the reaction Si3H8* → SiH3SiHSiH3* + H* on Si-terminated Mo3Si(110) precovered with 3.7 PF3 per nm² (1.35 nm² cell) was studied in rev-vdW-DF2 (remark: the barrier may be too high, as the path starts above the reactants' lowest state; the layer rearranges into a higher form than its reference, and a lower one may exist), where its transition-state Si–H bond length for the bond being broken equals 2.13 Å, its absolute value of the transition-state imaginary frequency, frozen slab equals 437 1/cm, its q$_{Bader}$(ads) at the TS equals -0.34 e and its ZPE correction to E$_{a}$,fwd equals -0.07 eV.

The band of the antisymmetric C-H stretch of CH3 bonded to Si (6 modes per cell) at the reacting site after the step O-H* + SiMe3(NMe2) → O-SiMe3* + HNMe2 on hydroxylated h-La$_{2}$O$_{3}$(0001) (10.0 OH nm⁻²) (supercell cross-section 1.2 nm²) was studied in PBEsol (remark: such values missed their lab check in r2SCAN+rVV10; one of several forms of this termination; the product may have lower forms), where its intensity-weighted centroid of the harmonic frequencies equals 3018 1/cm.

Within HSE06, a substitutional Fe impurity at the Ti site in anatase (titanium dioxide) (spin magnetic moments of 5 and 4 μB in charge states -1 and -2, respectively) (remark: from an extrapolated curve; such barriers missed their lab check, and real ones can be far lower) is found to have an electron capture barrier from Marcus theory (initial charge state -1) of 0.14 eV.

a 5-layer stack of H-MoTe2 in AbA CaC AbA BcB CaC stacking (anion positions in capital letters, lowest atomic plane first) was studied in rev-vdW-DF2 (remark: not checked against measurements), where its valence band edge referenced to the upper vacuum level equals -5.063 eV and its conduction band edge with respect to the vacuum level above the slab equals -4.290 eV.